Simulation summary

Al5P2As2Sb in Imm2, at 4 GPa
functional: HSE06
calculated Eg (direct): 1.580 eV

Pb3Sn3Se2Te4 in C2/m, monoclinic, biaxially strained by +3% in the (010) plane, cell otherwise fixed
functional: r²SCAN0
calculated Eg (direct): 1.315 eV